Formula, Symmetry, System, Theory, Remark, Result
LaAuZnAs₂, No. 156, "In dopant on a Zn site, on 1 of 9 sublattice sites", AM05, doubtful, "near-Fermi-level density of states (DOS, window half-width ≈ 0.4 eV) 0.219 states/eV per atom"
Zr2Ir, I4/mcm, "(101) surface, 4.3 Å film", DFT-PBEsol, -, E_surf 1.92 J m⁻²
Ge₂VF₈, No. 12, "neutral Ge self-interstitial, 33-site supercell", r2SCAN+D3(BJ), -, total spin magnetic moment of the cell 5 μB; largest single-site spin moment (m_max) 1.549 μB
MgZn4Se5, I-4, "(100) surface, 18.0 Å film", PET-OMat-S (machine-learned potential), -, E_surf 0.62 J m⁻²
IrB₃ (11-20), No. 194, 5.8 Å thick film, PET-OMat-S (machine-learned potential), -, E_surf 2.05 J m⁻²
Cu₆MnWSe₈, No. 115, "P dopant on a Se site (next to 3 Cu and 1 Mn), on 1 of 16 sublattice sites", DFT-PBEsol, -, theoretical E_LUMO − E_HOMO 0.000 eV
Ni₆CuAgAl₄, No. 139, -, DFT-PBEsol, -, longitudinal wave speed cL in a polycrystal 5.734 km/s; shear sound speed (polycrystalline) 2.652 km/s; θD^el 390.1 K
spinel Mg₂VO₄, -, -, PBEsol+U, -, "near-Fermi-level density of states (DOS, window half-width ≈ 0.4 eV) 0.350 states/eV per atom; electron spin polarization in an energy window around EF 100 %; largest single-site spin moment (m_max) 1.117 μB"
Ba₄Zn₃, No. 166, -, HISS, -, "near-Fermi-level density of states (DOS, window half-width ≈ 0.4 eV) 0.870 states/eV per atom"
3R-GaSe, -, "vanadium dopant on a Ga site (site 2 of 2), 25% V substitution", PBEsol+SOC, "doubtful: the moment doesn't fit the electron count, so bands are partly filled on this k-mesh", total spin magnetic moment of the cell 2.176 μB; largest single-site spin moment (m_max) 2.059 μB; max. abs. orbital moment on a single atom 0.036 μB
RbMgMnCl₆ (100), No. 5, 9.8 Å thick film, DFT-r2SCAN, -, largest single-site spin moment (m_max) 3.760 μB
Ta3V2S8, C2/m, -, DFT-PBEsol, -, V/N 17.2 Å³/atom